Simulation summary

r2SCAN+rVV10 run on ZnAl2GeN4 (No. 121), (102) surface plane finished: E_vac − E_VBM = 5.37 eV
r2SCAN+U run on NdCu3Ga4O12 (No. 204) finished: bulk elastic modulus = 218 GPa
r²SCAN run on YbMg2Bi2 (P-3m1) finished: r2SCAN BTE mean free path Λ_50 at 50% thermal conductivity accumulation at room temperature = 21.2 nm, four-phonon contribution to the total scattering rate of heat-carrying phonons at room temperature (r2SCAN) = 25.1 %
r²SCAN run on CaNi5 (No. 191) finished: bulk elastic modulus = 139 GPa
r²SCAN run on ScTi4N4 (I4/m) finished: theoretical density = 4.94 g/cc, energy relative to the most stable decomposition products = 37 meV/atom, atomization energy per atom = 6.47 eV atom⁻¹, DOS at E_F = 0.32 per eV per atom
r²SCAN run on AlHf4N3 (No. 194) finished: calculated VBM–CBM gap = 0.00 eV
r²SCAN run on NaBaNb2O6 (P4/mmm) finished: RMS Fermi velocity v_F,rms = 6.10 10⁵ m/s, ħω_p,a = 3.69 eV, b-axis plasma energy ħω_p = 3.69 eV, intraband plasma frequency for c-axis polarisation = 3.80 eV
r²SCAN run on MoRu3 (P63/mmc), (0001) surface finished: work function Φ = 4.61 eV